formula & space group & case & method & remark & result \\
\hline
Si(100)-(2×1) with the dangling bond of each dimer atom saturated by H & - & band of the skeletal bend at Si bonded to C, two O and Si (the 2nd highest in wavenumber of 3 such; one mode per cell) at the reacting site after the step Si-H* + SiPh(OMe)3 → Si-SiPh(OMe)2* + MeOH, in-plane cell area of 1.2 nm² & r²SCAN+rVV10 & the product may have lower forms & harmonic vibrational frequency 437 1/cm; harmonic wavenumber ν̃ of the deuterated analogue (D instead of H) 428 1/cm \\
(101) surface of α-cristobalite SiO$_{2}$ with 4.9 Q³ silanols/nm² & - & band of the Si-O stretch of O bonded to Ge and Si (mixed with the bend of OH bonded to Ge; Ge-O stretch of O bonded to Ge and Si; 2 modes per cell) at the reacting site before the step Ge-O-H* + HfCl4 → Ge-O-HfCl3* + HCl (earlier: GeCl4 binds at O-H and loses Cl as HCl, then H2O replaces the grafted group's Cl with OH, releasing HCl (three times)), in-plane cell area of 1.6 nm² & rev-vdW-DF2 & such values missed their lab check in r2SCAN+rVV10 & intensity-weighted average harmonic wavenumber 1096 1/cm \\
β-Si3N4(0001) with 6.0 NH2 and 6.0 NH per nm² & - & band of the N-H stretch of hydrogen-bonded NH bonded to two Si (the higher in wavenumber of 2 such; one mode per cell) at the reacting site before the step N-H* + N-Hf(NH2)3* → (N)2Hf(NH2)2* + NH3 (earlier: HfCl4 binds at N-H and loses Cl as HCl, then NH3 replaces the grafted group's Cl with NH2, releasing HCl (three times)), 1.5 nm² cell & r²SCAN+rVV10 & such values missed their lab check in r2SCAN+rVV10 & harmonic vibrational frequency 3402 1/cm; harmonic wavenumber ν̃ of the deuterated analogue (D instead of H) 2487 1/cm \\
pristine Ir(111) slab & - & band of the bend of CH bonded to two C and Co (mixed with the C-C stretch of CH bonded to two C and Co; the 4th highest in wavenumber of 6 such; 2 modes per cell) at the reacting site after the step CoCp(CO)2 → Co(C5H5)(CO)* + CO*, in-plane cell area of 1.0 nm² & DFT-PBEsol & such values missed their lab check in r2SCAN+rVV10; the product may have lower forms & intensity-weighted average harmonic wavenumber 986 1/cm \\
otherwise H-covered Si0.5Ge0.5(001)-2×1 & - & band of the antisymmetric Ge-H stretch of GeH3 bonded to Si (4 modes per cell) at the reacting site after the step Ge2H6(g) → GeH3* + GeH3* (at the two atoms of one dimer (bare Si and bare Si)), 2.5 nm² cell & rev-vdW-DF2 & the product may have lower forms & intensity-weighted average harmonic wavenumber 2062 1/cm \\
bare Ru(0001) & - & band of the N-C stretch of CH3 bonded to N (mixed with the N-C stretch of CH2 bonded to N and Ru; one mode per cell) at the reacting site after the step NMe2* → MeN=CH2* + H* (earlier: NMe2 is adsorbed alone), 1.0 nm² cell & r²SCAN+rVV10 & such values missed their lab check in r2SCAN+rVV10; the product may have lower forms & harmonic vibrational frequency 1109 1/cm \\
hydroxylated ($\bar{1}$11) surface of monoclinic ZrO$_{2}$ with 4.5 bridging OH groups per nm² & - & band of the Zr-O stretch of O bonded to Mo and three Zr (mixed with the Mo-O stretch of O bonded to Mo and three Zr; Zr-O stretch of O bonded to Mo and Zr; one mode per cell) at the reacting site after the step O-H* + MoO2Cl2 → O-MoO2Cl* + HCl, in-plane cell area of 1.3 nm² & rev-vdW-DF2 & such values missed their lab check in r2SCAN+rVV10; the product may have lower forms; less sure, as it couples to atoms that were held & harmonic vibrational frequency 509 1/cm \\
2H-tungsten diselenide & P6$_{3}$/mmc & N$_\text{Se}$-P$_\text{Se}$, 2H polytype, at the measured lattice, charge 0, C1 symmetry, local vibrational mode: the 3rd highest of 7 & DFT-HSE06 & - & harmonic frequency 569 1/cm \\